DFT results

Formula	Case	Method	Remark	Shortest nonbonded Co···H distance between adsorbate Co and surface H [angstrom]	Largest change in cobalt-carbon bond length on adsorption [angstrom]	Largest change in C-C bond length on adsorption [angstrom]
CoCp(CO)2 adsorbed on Ge(100)-(2×1), with one OH and one H on each dimer, and every OH on the same side of the row	molecular adsorption, coverage 0.78 nm⁻²	r2SCAN+rVV10	at best metastable, as a reacted form is lower in r2SCAN+rVV10	2.34	0.027	0.016